First-principles data

[LDA against the same structure] CsOH·2H2O (P4mm), compare: structure: E − E_ref (LDA, ref: lower-energy structure in the trial report) = 22 meV/atom
[LDA against the same structure] Bi₂Pd (Pnnm, No. 58), compare: structure: E − E_ref (LDA, ref: lower-energy structure in the trial report) = 46 meV/atom
[LDA against the same structure] CsPbAsO4 (Pnma), compare: structure: E − E_ref (LDA, ref: lower-energy structure in the trial report) = 29 meV/atom
[LDA against the same structure] calcium borohydride (Ca(BH₄)₂) (P3₁21, No. 152), compare: structure: E − E_ref (LDA, ref: lower-energy structure in the trial report) = 25 meV/atom